Simulation summary

* CoAgCu [P3m1], (11-20) surface, 5.3 Å film: r2SCAN (remark: not the ground state) density of states N(E) averaged over approximately EF ± 0.2 eV 0.522 states/eV per atom, spin polarization P close to the Fermi level -39.06 %, maximum local spin moment 1.993 Bohr magnetons